Ni₂Rh₇ (No. 162) was studied in r²SCAN, where its shortest Ni–Rh bond length equals 2.62 Å and its d_NN(Rh–Rh) equals 2.62 Å.
InZrCl₅ (No. 15) was studied in r²SCAN+rVV10, where its shortest Zr–Cl bond length equals 2.41 Å and its shortest In–Cl bond length equals 3.08 Å.
CrFe₁₄Al (No. 123) was studied in r²SCAN, where its d_NN(Fe–Fe) equals 2.46 Å, its shortest Cr–Fe bond length equals 2.50 Å and its shortest Fe–Al bond length equals 2.51 Å.
Within r²SCAN, MnAuGa (P-6m2) is found to have a shortest Au–Ga bond length of 2.52 Å and a shortest Mn–Au bond length of 2.93 Å.
Within r²SCAN, Ce6PSe3S2 (C2/m) is found to have a shortest Ce–P bond length of 2.89 Å, a shortest Ce–S bond length of 2.91 Å and a shortest Ce–Se bond length of 3.04 Å.
Zr₆Cu₇Zn₁₆ (No. 225) was studied in r²SCAN, where its shortest Cu–Zn bond length equals 2.45 Å and its shortest Zr–Zn bond length equals 2.87 Å.
Within r²SCAN, MgZr₂ (No. 139) is found to have a d_NN(Mg–Mg) of 3.08 Å and a d_NN(Zr–Zr) of 3.08 Å.
Within r²SCAN, Sc₄Mg₅Hf (No. 123) is found to have a shortest Mg–Hf bond length of 3.04 Å and a shortest Sc–Mg bond length of 3.07 Å.
Ca₂AuN (No. 160) was studied in r²SCAN, where its shortest Ca–N bond length equals 2.42 Å and its shortest Ca–Au bond length equals 3.11 Å.
AgInHfTe₃ (No. 11) was studied in r²SCAN+rVV10, where its shortest Ag–Te bond length equals 2.76 Å, its shortest Hf–Te bond length equals 2.84 Å and its shortest In–Te bond length equals 3.36 Å.
YCuS₂ (No. 156) was studied in r²SCAN, where its shortest Cu–S bond length equals 2.29 Å and its shortest Y–S bond length equals 2.67 Å.
CoSI (No. 12) was studied in r²SCAN+rVV10, where its shortest Co–S bond length equals 2.18 Å and its shortest Co–I bond length equals 2.63 Å.
MgGa₈ (No. 139) was studied in r²SCAN, where its d_NN(Ga–Ga) equals 2.86 Å and its shortest Mg–Ga bond length equals 2.94 Å.
Within r²SCAN, Hf₄Al₃C₆ (No. 194) is found to have a shortest Al–C bond length of 1.91 Å and a shortest Hf–C bond length of 2.26 Å.
Within r²SCAN, Ti3Cu2Zn (P4/mmm) is found to have a shortest Ti–Cu bond length of 2.63 Å and a shortest Ti–Zn bond length of 2.74 Å.
Y6Bi2SbSe3 (C2/m) was studied in r²SCAN+rVV10, where its shortest Y–Se bond length equals 2.92 Å, its shortest Y–Sb bond length equals 3.03 Å and its shortest Y–Bi bond length equals 3.08 Å.
Within r²SCAN, Sr₂ScVO₆ (No. 225) is found to have a shortest V–O bond length of 1.87 Å, a shortest Sc–O bond length of 2.07 Å and a shortest Sr–O bond length of 2.79 Å.
C₃H₅N₉ (No. 2) was studied in r²SCAN+rVV10, where its shortest H–N bond length equals 1.02 Å, its shortest C–H bond length equals 1.09 Å, its d_NN(N–N) equals 1.28 Å and its shortest C–N bond length equals 1.32 Å.
Within r²SCAN, Ti₃Pd₄Si₄ (No. 71) is found to have a shortest Pd–Si bond length of 2.33 Å and a shortest Ti–Si bond length of 2.72 Å.
TlCu₂AsBr₆ (No. 148) was studied in r²SCAN+rVV10, where its shortest Cu–Br bond length equals 2.34 Å, its shortest As–Br bond length equals 2.67 Å and its shortest Tl–Br bond length equals 3.21 Å.
Within r²SCAN+rVV10, SrTeS₃ (No. 19) is found to have a shortest Te–S bond length of 2.39 Å and a shortest Sr–S bond length of 3.00 Å.
vanadium digermanide (No. 139) was studied in r²SCAN, where its d_NN(Ge–Ge) equals 2.63 Å and its shortest V–Ge bond length equals 2.65 Å.
Within r²SCAN+rVV10, CsLiPuS₃ (No. 11) is found to have a shortest Li–S bond length of 2.42 Å, a shortest Pu–S bond length of 2.60 Å and a shortest Cs–S bond length of 3.55 Å.
Within r²SCAN+U+rVV10, Mn(H₂SO₄)₂(HSO₄)₂ (No. 14) is found to have a shortest H–O bond length of 1.00 Å, a shortest S–O bond length of 1.44 Å and a shortest Mn–O bond length of 2.12 Å.